Calculated properties

clean (-111) surface of monoclinic ZrO2, ordered monolayer of the sulfonic acid C18H38O3S (R-SO3H → RSO3* + H*, R = octadecyl, H* on a surface anion) / BEEF-vdW on rev-vdW-DF2 geometries (remark: not checked against measurements; a small difference, which magnifies errors) / differential reaction energy per molecule from 2.25 to 4.51 molecules/nm² (negative = favorable): -1.6 eV
elemental silicon [Fd-3m, cubic], ordered substitutional alloy with C occupying 1/16 of the Si sites, Si15C (F-43m), uncharged cell, stretched in the [111] direction with all other strains free to relax / r²SCAN (remark: the structure may change to another form before the highest stress) / transverse strain perpendicular to the loading direction and to [1-10] at 20% tensile strain: -1.8 % / transverse strain perpendicular to the loading direction and to [1-10] at 22.5% tensile strain: -1.9 % / transverse strain perpendicular to the loading direction and to [1-10] at 25% tensile strain: -2.0 %
bare Mo(110), (diethylamino)trimethylsilane adsorbed, 1.12 nm² cell, gas at 10 Pa / transition-state theory on rev-vdW-DF2//r²SCAN+rVV10 (remark: this method missed its lab check on desorption) / common logarithm of the fraction of sites occupied by the intact molecule at equilibrium at 250 °C, disregarding reactions: -5.7
P21/c ZrO2 with 3.12% of the cations replaced by Pb, charge-balanced by O vacancies at 1.56% site concentration, 0 GPa, Zr31PbO63 quasirandom supercell, single configuration / HSE06 on r²SCAN+rVV10 geometries (remark: not checked against measurements) / theoretical E_gap (counting any defect levels): 4.04 eV
hcp-Ru STGB (10-12)[1-210] with Cr solute, on a Ru site at a distance of 1.9 Å from the grain boundary plane, 1 solute atom per 0.69 nm² of boundary / r²SCAN (remark: this method missed its lab check) / solute segregation energy, referenced to a substitutional site in bulk Ru (negative values favour segregation): -0.15 eV
the Cu adatom on fcc Cu(210), ideal cut / RPBE + transition-state theory with r²SCAN vibrations (remark: the same calculation in r2SCAN missed its lab check; this ideal face wouldn't be stable in equilibrium) / lg D_defect (D in cm²/s, 300 °C, ⊥ [001]): -7.7
amorphous phase of InGaZnO4 (3 K/ps quench), Zn atom (bonded to 4 O at 1.89 to 2.06 Å), pristine structure from quench run 7 / r²SCAN (remark: such values missed their lab check; a learned potential made the glass; the sign means little, as η is near 1) / ⁶⁷Zn quadrupolar coupling constant C_Q: -21.5 MHz / quadrupole asymmetry parameter η: 0.98
Ir(111), with a quarter layer of O in fcc hollows (2×2), surface Ir atom (bonded to H and 9 Ir, and to Si of the adsorbate; 1.1 Å below the adsorbate-free surface's top heavy atom; one of 4 alike) beside reacted Si2H6 (split into HOSi (with O from the slab, on Ir), 4 × H (on Ir) and SiH (on Ir and O)), coverage 0.98 per nm² / r²SCAN on r²SCAN+rVV10 geometries (remark: other products may be lower) / ground-state partial charge on Ir from Bader analysis: -0.41 e / Bader atomic charge q(Ir) in the core-hole final state, hole charge counted: -0.53 e / full span of initial-state Ir 4f7/2 XPS shifts within the set of like atoms (highest − lowest): 0.21 eV
a-Al2O3 with an OH site density of 7.2 sites/nm², isopropoxodimethylaluminium adsorbed on a full inhibitor layer of acetylacetone (enol) (bound by Hacac + OH* → C5H7O2* + H2O; 3.6 per nm²), less one molecule per cell,, surface cell area 1.11 nm², p = 10 Pa / transition-state theory on ωB97M-V//r²SCAN+rVV10 (remark: not checked against measurements; a better pose may have been missed; one patch of a glass that a learned potential made; the slab has a lower form; with estimated vibrations) / common logarithm of the fraction of sites occupied by the intact molecule at equilibrium at 250 °C, disregarding reactions: -2.6
3C-carborundum [F-43m, cubic], Mg substitutional on Si, charge state -2 / r²SCAN / isotropic on-site force constant of Mg: 14.9 eV/Å²
Hf single atom on free-standing 1L h-BN with a four-atom vacancy cluster (one N plus three neighbours) terminated by 6 H, one per rim atom / r²SCAN+rVV10 (remark: this method missed its lab check; a lower state that displaces an atom of the sheet isn't counted) / E_bind at the most favourable binding site, free-atom reference, positive when bound: 0.97 eV / energy relative to bulk Hf at its deepest site: 5.71 eV / energy of the most strongly bound site measured from the adatom state on the pristine sheet: -0.11 eV
an isolated pair of neutral Mn and In atoms, lowest electronic state found, relative to the separate atoms / scalar-relativistic MP2 (remark: not checked against measurements) / pair potential V(r) at r = 1.3 Å: 42.08 eV / pair potential V(r) at r = 1.5 Å: 20.97 eV / pair potential V(r) at r = 1.6 Å: 14.16 eV / pair potential V(r) at r = 1.8 Å: 6.633 eV / pair potential V(r) at r = 2 Å: 3.182 eV / pair potential V(r) at r = 2.2 Å: 1.391 eV
oxygen vacancy near the a-SiO2/a-InGaZnO4 interface (model 2), 5.4 Å into the amorphous SiO2 from interface 1, total charge 0, reaction: Si-Si + a free H atom → Si• + H-Si, or a bridge of H / LC-ωPBE (remark: one path at one site in one model; the start was held apart, and is no minimum; not checked against measurements) / energy of the initial state relative to the neutral site alone and a free H atom: 0.20 eV
Σ9 (221)[1-10] symmetric tilt grain boundary in rock-salt ZrN / r²SCAN + Landauer transport (remark: this method missed its lab check on pure metals' clean boundaries; may not be converged) / ASR (area-specific resistance): 1.75 fΩ m² / ⟨R⟩, average electron reflection probability: 66.9 % / areal Landauer conductance: 0.3816 ×10¹⁵ S/m²
β-Si3N4(0001) with mixed OH/NH termination (6.0 and 6.0 groups per nm², respectively), reaction O-H* + Ru(PhEt)(Et-chd) → O-Ru(Et-chd)(PhEt·H)* (Ru(PhEt)(Et-chd) = (1-ethyl-1,4-cyclohexadiene)(ethylbenzene)ruthenium), surface cell area 1.50 nm² / rev-vdW-DF2//r²SCAN+rVV10 (remark: r2SCAN+rVV10 missed its lab check on barriers; a lower path may exist; the slab has a lower form) / activation energy E_a referenced to the adsorbed state: 1.28 eV / ΔE‡ relative to the separated reactants: 0.52 eV
antipolar Pbca phase of HfO2 with Y and Nb substituted on 6.25% and 6.25% of the cation sites, respectively, 0 GPa, Hf28Y2Nb2O64 quasirandom supercell, single configuration / r²SCAN+rVV10 / ECN of Y: 6.8 / mean bond distance of Y to its bonded neighbours: 2.259 Å / ECN of Hf: 6.8 / mean bond distance of Hf to its bonded neighbours: 2.134 Å / ECN of Nb: 6.7 / mean bond distance of Nb to its bonded neighbours: 2.053 Å
amorphous In-Ga-Zn oxide (In:Ga:Zn = 1:2:1), O atom (bonded to 3 Ga at 1.86 to 2.03 Å), defect-free, quenched sample 3 / HSE06 on r²SCAN geometries (remark: such values missed their lab check; a learned potential made the glass) / NQCC C_Q for ¹⁷O: 5.92 MHz
reaction H2* + Br* → HBr* + H* on Al-terminated Al3Ti(110) / optB88-vdW//rev-vdW-DF2 (remark: the same calculation in rev-vdW-DF2 missed its lab check; DFT didn't follow the whole path) / ΔE‡ from the separately adsorbed reactants: 1.41 eV
anion dissociation (CF3COF⁻ → CF3CO⁻ + F, gas phase), parent molecule: trifluoroacetyl fluoride / ωB97M-V//ωB97X-D3(BJ) (remark: not checked against measurements) / dissociation energy (T = 0 K): 4.01 eV
bare (101)-oriented anatase TiO2 substrate, ordered monolayer of the carboxylic acid C13H10O2 (R-COOH → RCOO* + H*, R = biphenyl-4-yl, H* on a surface anion), Γ = 3.45 molecules nm⁻², 2/cell / rev-vdW-DF2 (remark: this kind of calculation missed its lab check; such changes were mostly too negative; protons moved, so the layer isn't quite the equation's product) / WF shift vs. uncoated substrate (flat-band vacuum-level step): -1.81 eV
clean W(110) surface, Mo atom (in Cl4Mo; bonded to 4 Cl, and to 2 W of the surface) of the adsorbed product of the step MoCl5 → MoCl4* + Cl*, adsorbed at a surface density of 0.88 × 10¹⁴ per cm² / RPBE ΔSCF on r²SCAN+rVV10 geometries (remark: not checked against measurements; the product may have lower forms; less sure for a transition metal in a compound) / Mo 3d5/2 core-level shift vs. Mo bonded to 6 C in gaseous molybdenum hexacarbonyl (adsorbate-free surface work function added): -2.25 eV
a-SiO2 with an OH site density of 4.1 sites/nm², tricarbonyl(cycloheptatriene)molybdenum adsorbed on a full inhibitor layer of (dimethylamino)trimethylsilane (bound by SiMe3(NMe2) + H* → SiC3H9* + C2H7N; 2.8 per nm²), surface cell area 1.45 nm², p = 10 Pa / transition-state theory on rev-vdW-DF2//r²SCAN+rVV10 (remark: not checked against measurements; one patch of a glass that a learned potential made; the slab has a lower form; with estimated vibrations) / common logarithm of the fraction of sites occupied by the intact molecule at equilibrium at 250 °C, disregarding reactions: -9.8
O vacancy in the near-interface region of a SiO2/Si3N4 heterostructure, with the Fermi level at the a-Si3N4 VBM and O2 molecules as reference state, 5.2 Å into a-SiO2 from interface 2, 2 silicon neighbors / HSE06 (remark: one site in one model; not checked against measurements) / E_f (q = +1): 5.52 eV / E_f (q = 0): 5.28 eV
gas-phase dissociative ionization e⁻ + PhCN → Ph⁺ + CN + 2 e⁻, parent molecule: benzonitrile / r²SCAN-D4//ωB97X-D3(BJ) / 0 K thermochemical threshold energy: 13.83 eV